YAlSe3 (Pm, #6)
functional: r²SCAN+SOC
r2SCAN gap with the coupling: 1.98 eV

P2Se (P21/m, #11)
functional: hybrid DFT (HSE06)
calculated least direct gap: 0.87 eV
calculated band gap with spin-orbit coupling: 0.64 eV

CsKHgS2 (Cmme, #67)
functional: r²SCAN+rVV10
distance to the next valence band: 0.00 eV

Cs3PbCd2F9 (P-3m1, #164)
functional: DFT (r2SCAN)
energy above hull: 1 meV/atom
cohesive energy: 3.72 eV/atom
density: 5.74 g/cm³
formation energy with spin-orbit coupling: -2.696 eV/atom

Ti2Pd2AlSb (I-42d, #122)
functional: DFT (r2SCAN)
gap slope with pressure: 7.8 meV/GPa
calculated gap slope with log volume: -1.03 eV
calculated least direct gap slope with log volume: -1.07 eV
hydrostatic bulk modulus: 131 GPa

MnIn2TiO6 (R3)
functional: r²SCAN+U shifted to the HSE06 gap
refractive index at long wavelengths: 2.14
electronic permittivity: 4.59
refractive index at 589 nm: 2.23
birefringence at long wavelengths: 0.069
birefringence at 589 nm: 0.079
onset of direct absorption at 1 per μm: 2.96 eV

Ti12Zn3Sn (Pmmm, #47)
functional: DFT (r2SCAN)
magnetic moment: 0.00 μB/atom

Cs2LiGaBi2 (Ibam, #72)
functional: r²SCAN+rVV10
electron density of states mass: 1.9 m_e
effective density of conduction states at 300 K: 6.5e+19 per cm³
distance to the next conduction band: 0.00 eV
hole mass: 0.54 m_e
hole density of states mass: 0.77 m_e
effective density of valence states at 300 K: 1.7e+19 per cm³